Calculated properties

Crystal; Symmetry; Method; Calculated electronic band gap [eV]
Ta₄TiV₃Fe₄; P2/m, #10; OFR2; 0.00
Li₂SnGeSe₄; Cm, #8; PBE0; 2.75